Computed values

hexagonal WSe2 [P63/mmc, No. 194], polytype 2H, shear plane (0001), shear direction [2-1-10], other σij = 0 by r2SCAN+rVV10 -> distance between the W-Se neighbours that the load stretches most (at 0% shear strain) 2.531 Å, distance between the W-Se neighbours that the load stretches most (at 1.4% shear strain) 2.532 Å, distance between the W-Se neighbours that the load stretches most (at 3.5% shear strain) 2.533 Å, distance between the W-Se neighbours that the load stretches most (at 5.2% shear strain) 2.533 Å, distance between the W-Se neighbours that the load stretches most (at 6.1% shear strain) 2.533 Å, distance between the W-Se neighbours that the load stretches most (at 7% shear strain) 2.533 Å